DFT results

crystal & space group & system & method & remark & WF [eV] \\
\hline
Ga$_{3}$Ge$_{2}$RuY$_{3}$ (10$\bar{1}$0) surface & P$\bar{6}$2m & 17.9 Å slab & DFT-PBEsol & - & 3.2 \\
AlNV$_{2}$ (11$\bar{2}$0) surface & P6$_{3}$/mmc & 5.7 Å slab & HSEsol & - & 3.8 \\
CeRh$_2$Ge$_2$ & #139 & (100)-oriented surface, 8.2 Å film & DFT-HSE06 & doubtful & 4.0 \\
Pt$_{5}$Rh$_{4}$ & - & (110)-oriented slab, film thickness ~12 Å, {100}-oriented with respect to the parent cubic axes & DFT-r2SCAN & - & 5.5 \\